tetragonal titanium molybdenum nitride (TiMoN) (#109), (110) surface plane, 4.4 Å film
functional: WC
density of states within about 0.2 eV of the Fermi level: 0.999 states/eV per atom

BaRh2In, (10-10) film, about 12 Å thick (on the ordered crystal's own axes), with Co for the outermost Rh
functional: r2SCAN
density of states within about 0.2 eV of the Fermi level: 0.627 states/eV per atom
spin polarisation near the Fermi level: -6.84 %
largest spin moment on one atom: 2.062 μB

monoclinic Pd2Au4In3 intermetallic (#15), (001) surface plane, 10.2 Å film
functional: PBEsol
density of states within about 0.2 eV of the Fermi level: 0.295 states/eV per atom

hexagonal Y6Ga2Al intermetallic (#189), (10-10) surface plane, 13.5 Å film
functional: HSE12s
density of states within about 0.2 eV of the Fermi level: 0.947 states/eV per atom

tetragonal LaAg4Al2 intermetallic (#139)
functional: r2SCAN
density of states within about 0.2 eV of the Fermi level: 0.387 states/eV per atom

Au2Pd3Sn2 (C2/m)
functional: PBEsol
density of states within about 0.2 eV of the Fermi level: 0.311 states/eV per atom

HfTa2Al2 intermetallic, film, in (100) orientation,, about 11 Å thick (on the ordered crystal's own axes), with In for the outermost Al
functional: HSE06
density of states within about 0.2 eV of the Fermi level: 0.683 states/eV per atom

rhombohedral In5NP2Sb2 (#160)
functional: rev-vdW-DF2
density of states within about 0.2 eV of the Fermi level: 0.120 states/eV per atom

SnCoGe (F-43m), (110) surface, 10.4 Å film
functional: LDA
remark: doubtful: the k-mesh, or the interpolation on it, may be too coarse
density of states within about 0.2 eV of the Fermi level: 0.725 states/eV per atom

hexagonal tantalum chromium aluminum carbide (TaCrAlC) (#186), (10-10) surface plane, 12.9 Å film
functional: AM05
density of states within about 0.2 eV of the Fermi level: 0.740 states/eV per atom
spin polarisation near the Fermi level: 9.25 %
largest spin moment on one atom: 2.934 μB

rhombohedral vanadium cobalt silicide (VCo2Si3) (#160), (11-20) surface plane, 5.6 Å film
functional: HSE06
density of states within about 0.2 eV of the Fermi level: 0.434 states/eV per atom

orthorhombic Mg2Au3Cu intermetallic (#65), (010) surface plane, 20.2 Å film
functional: PBEsol
density of states within about 0.2 eV of the Fermi level: 0.282 states/eV per atom

monoclinic La2PtGa intermetallic (#11)
functional: SG4
density of states within about 0.2 eV of the Fermi level: 0.950 states/eV per atom

monoclinic RhPt2Pd8 intermetallic (#12), (001) surface plane, 11.8 Å film
functional: PBEsol
density of states within about 0.2 eV of the Fermi level: 2.024 states/eV per atom

MgScRhPd (F-43m), (110) surface, 6.7 Å film
functional: optB86b-vdW
density of states within about 0.2 eV of the Fermi level: 0.509 states/eV per atom

orthorhombic CaAuIn intermetallic (#62), (100) surface plane, 7.3 Å film
functional: WC
density of states within about 0.2 eV of the Fermi level: 0.631 states/eV per atom